Within r²SCAN+rVV10//rev-vdW-DF2, the reaction HI* → H* + I* on Ru(0001) precovered with 11.8 O per nm² (1.02 nm² cell) (remark: the same calculation in rev-vdW-DF2 missed its lab check on clean surfaces' barriers; any barrier to entering the layer is left out; the saddle is mainly another motion than the bond's breaking) is found to have a transition-state energy referenced to the vapor-phase reactant of -0.48 eV.